Simulation summary

Formula & System & Theory & Bader charge of one O atom 2.1 Å from the defect center [e] & Bader charge of one Al atom 2.1 Å from the defect center [e] & Bader charge of one Al atom 2.2 Å from the defect center [e] & Bader charge of one O atom 2.3 Å from the defect center (lower value of the 2 types at that distance) [e] & net Bader charge of one oxygen atom located 2.3 Å from the center of the defect, for the higher-valued of 2 kinds of site there [e] & Bader charge of one O atom 2.4 Å from the defect center [e] \\
\hline
sapphire (aluminum(III) oxide) & Zr substitutional on Al neighboring a C substitutional on O, charge state +1 & r²SCAN & -1.57 & 2.48 & 2.47 & -1.63 & -1.55 & -1.39 \\